| Crystal | Space group | Case | Method | DOS near E<sub>F</sub> (about ±0.2 eV) [states/eV per atom] |
|---|---|---|---|---|
| ZrVC2 | R-3m | (11-20) surface, 9.3 Å film | r²SCAN | 0.452 |